Task: estimate the ωB97M-V//r2SCAN+rVV10 result for the reaction [C6H5N]H* + HfCp2Me2 → [C6H5N]Hf(C5H5)2Me* + CH4 (HfCp2Me2 = bis(cyclopentadienyl)dimethylhafnium) at a full inhibitor layer of aniline (bound by aniline + OH* → C6H6N* + H2O; 4.2 per nm²), less one molecule per cell, on non-crystalline HfO₂ with 6.7 surface OH groups per square nanometer (1.19 nm² surface unit cell) (remark: not checked against measurements; one patch of a glass that a learned potential made).
Answer: transition-state energy (relative to the separated reactants) 0.77 eV, activation barrier (from the adsorbed state) 1.69 eV, reaction energy (from the separated reactants to the adsorbed products) -0.34 eV and reaction energy (from the separated reactants to the separated products) -1.04 eV

Task: estimate the transition-state theory with Eckart tunneling on PBE0-D3(BJ)//ωB97X-D3(BJ) result for the gas-phase reaction HfI4 + Si(NH2)4 → Hf(NHSi(NH2)3)I3 + HI (second reactant: a molecular model of an amino group; surface modeled: silicon nitride) (remark: not checked against measurements; the pair has a much lower bound form, so the molecule may stay on the site instead; another of the model's groups binds in the highest saddle, which may lie too low; overstated, as the saddle lies below the reactants; the pair may be trapped as a complex).
Answer: log10 of the rate constant in cm³ molecule⁻¹ s⁻¹ (100 °C, high-pressure limit) -12.7, log10 of the rate constant in cm³ molecule⁻¹ s⁻¹ (200 °C, high-pressure limit) -13.2, log10 of the rate constant in cm³ molecule⁻¹ s⁻¹ (300 °C, high-pressure limit) -13.5 and log10 of the rate constant in cm³ molecule⁻¹ s⁻¹ (400 °C, high-pressure limit) -13.6